{"formula": "Ge(110) with one H bonded to every outermost Ge atom", "case": "etch step (*Ge)GeH3 + H(g) → *Ge• + GeH4(g) (H• breaking the last Ge-Ge back bond; once the site has reacted with 2 H2), 1.36 nm^2 surface supercell", "xc": "RPBE//r2SCAN+rVV10", "remark": "not checked against measurements", "reaction energy (from the separated reactants to the separated products) [eV]": -2.72, "reaction energy (from the separated reactants to the adsorbed products, before desorption) [eV]": -2.50, "desorption energy of the gaseous product [eV]": -0.23}
{"formula": "a-InGaZnO₄", "case": "reaction In-O + H2S → In-SH + H-O of one molecule with one In-O bond, for one 2.09 Å bond chosen for a low-energy transition state, attacked In bonded to 5 O, leaving O bonded to 1 Zn and 2 In at 93° and 132° to that bond", "xc": "PBE0-D3(BJ) on r2SCAN+rVV10 geometries", "remark": "the same calculation in r2SCAN+rVV10 missed its lab check on reaction energies; a learned potential made the glass; other bonds change too; the search is unsure in glasses with a metal; the molecule falls apart with next to no barrier; includes a lasting rearrangement of the glass", "reaction energy (from the free gas and the empty glass, negative if favourable) [eV]": -0.26}
{"formula": "the reaction SiHCl3* → SiHCl2* + Cl* on Si-terminated NbSi2(10-12) precovered with 13.7 Si per nm²", "case": "1.53 nm² cell", "xc": "optB88-vdW//rev-vdW-DF2", "remark": "not checked against measurements; the surface itself rearranges; the layer has a lower arrangement that the search missed", "reaction energy (each species adsorbed separately) [eV]": -1.16}
{"formula": "hydroxylated monoclinic HfO₂ (001) with a bridging OH density of 7.6 nm⁻²", "case": "reaction O-H* + O-Ta(NMe2)4* → (O)2Ta(NMe2)3* + HNMe2 (later ligand exchange; following O-H* + Ta(NMe2)5 → O-Ta(NMe2)4* + HNMe2; the grafted Ta is bonded to two O and one OH of the surface), slab area 1.06 nm² per cell", "xc": "r2SCAN+rVV10", "remark": "not checked against measurements; other bonds change too", "reaction energy (to the separated products) [eV]": -0.04, "desorption energy of the gaseous product [eV]": 0.90}
{"formula": "reaction Ni(Me-amd)* → Ni* + Me-amd* on Si-terminated NiSi2(111) precovered with 5.2 CH3 per nm²", "case": "1.15 nm² cell, Me-amd: N,N'-dimethylacetamidinate", "xc": "RPBE//rev-vdW-DF2", "remark": "this method puts whole depositions too far uphill", "reaction energy (each species adsorbed separately) [eV]": 0.42}
{"formula": "surface reaction CH₃OH(ads) → CH₂OH(ads) + H(ads) on Rh(211) precovered with 1.7 ethylcyclopentadienyl groups per nm²", "case": "cell cross-section 1.78 nm^2", "xc": "rev-vdW-DF2", "remark": "not checked against measurements", "reaction energy (each species adsorbed separately) [eV]": -0.28}
{"formula": "a-LaAlO₃", "case": "reaction Al-O + H2S → Al-SH + H-O of one molecule with one Al-O bond, 3 typical bonds, averaged", "xc": "r2SCAN+rVV10", "remark": "this method missed its lab check on reaction energies; a learned potential made the glass; the search is unsure in glasses with a metal; many such bonds gave no path; at some sites the attacked bond doesn't fully break; at some sites it includes a lasting rearrangement of the glass", "reaction energy (from the free gas and the empty glass, negative if favourable) [eV]": 1.96}
{"formula": "amorphous SiO₂ with a surface OH density of 4.1 nm⁻²", "case": "reaction O-H* + O-Ti(OEt)3* → (O)2Ti(OEt)2* + EtOH (later ligand exchange; following O-H* + Ti(OEt)4 → O-Ti(OEt)3* + EtOH; the grafted Ti is bonded to one O of the surface), slab area 1.45 nm² per cell", "xc": "RPBE//r2SCAN+rVV10", "remark": "not checked against measurements; one patch of a glass that a learned potential made", "reaction energy (to the separated products, at the best site found) [eV]": 0.36}